We ran r2SCAN on sodium bismuth disulfide (NaBiS2) (#37) and found that its shear modulus of elasticity is 26 GPa and its E is 63 GPa. We ran r2SCAN on In2W2O7 (P21/c) and found that its shear modulus of elasticity is 22 GPa and its E is 57 GPa. When Co3MnB4 (#6) is calculated with r2SCAN, the shear modulus of elasticity is 143 GPa and the E is 364 GPa. We ran PBEsol on Co3LaKGe3 (#129) and found that its shear modulus of elasticity is 17 GPa and its E is 43 GPa. We ran r2SCAN on Hf5Pa3Sr2N10 (#12) and found that its shear modulus of elasticity is 138 GPa and its E is 340 GPa. When ScAu2 (I4/mmm) is calculated with r2SCAN, the shear modulus of elasticity is 52 GPa and the E is 137 GPa. When NbO5As (#62) is calculated with r2SCAN, the shear modulus of elasticity is 41 GPa and the E is 110 GPa. We ran PBEsol on SnPt5CsTe2 (#65) and found that its shear modulus of elasticity is 21 GPa and its E is 56 GPa. When GaRh3As2 (#62) is calculated with r²SCAN+rVV10, the shear modulus of elasticity is 79 GPa and the E is 208 GPa. We ran r2SCAN on Sc3W2Si4 (P41212) and found that its shear modulus of elasticity is 110 GPa and its E is 268 GPa. We ran r2SCAN on gallium orthotantalate (GaTaO4) (#12) and found that its shear modulus of elasticity is 71 GPa and its E is 191 GPa. When Al7Ga3Co2Zr2 (#107) is calculated with r2SCAN, the shear modulus of elasticity is 78 GPa and the E is 192 GPa. When Ag2MgSiS4 (I-42m) is calculated with r2SCAN, the shear modulus of elasticity is 18 GPa and the E is 49 GPa. When chalcopyrite Ga2AsP is calculated with r2SCAN, the shear modulus of elasticity is 53 GPa and the E is 130 GPa. We ran r²SCAN+rVV10 on Sr4SiTeS (I212121) and found that its shear modulus of elasticity is 19 GPa and its E is 48 GPa. When Sc6K2Se6S3 (#193) is calculated with r2SCAN, the shear modulus of elasticity is 29 GPa and the E is 71 GPa.